Simulation summary

r²SCAN predicts that N5Ta3W2 [No. 187] has a N(E) within ~0.2 eV of E_F of 0.347 states/eV per atom.
r²SCAN gives ordered AlAs0.8Sb0.2 [No. 160] a hole effective mass m_h* harmonically averaged over directions of 0.293 m0.
SCAN+rVV10 gives AlB2Ga2P5 [No. 160] a CBM effective mass of 0.41 m0.
PBEsol predicts that Al2Co3Cu [No. 99] (-3% equibiaxial strain in (001)) has a unit-cell edge length a of 2.707 Å, a c of 9.173 Å, a calculated density of 7.268 g/cm^3, a mean nearest-neighbour (NN) spacing of 2.415 Å, a min. Cu–1NN distance of 2.459 Å and a largest Cu–ligand distance in the first coordination shell of 3.174 Å.
r²SCAN predicts that ordered MgS0.4Se0.6 [No. 44] has a volume of 24.8 Å^3/atom.
PET-OMAD-S (machine-learned potential) predicts that AsIn5PSb3 [No. 44] has a lowest zone-centre optic mode frequency (negative when imaginary) of 34.22 1/cm, a direction-averaged lattice contribution to the thermal conductivity at 300 K of 6.418 W/(m K) and a mean phonon thermal conductivity κ_ph at 300 K, excluding phonon-isotope scattering of 6.432 W/(m K).
PBEsol predicts that ferroelectric orthorhombic hafnium(IV) oxide (-3% [010] uniaxial strain) has a computed smallest valence-to-conduction band gap at the same k-point of 4.404 eV. Measurements on unstrained HfO2 (phase not stated) find a smallest direct gap of 5.9 eV.
r²SCAN gives CdLa2O6Si [No. 148] a calculated density of 6.928 g/cm^3, a mean nearest-neighbour (NN) spacing of 1.967 Å, a unit-cell edge length a of 5.668 Å, a c of 13.29 Å and an average of the 6 shortest interatomic distances from the Cd site of 2.253 Å.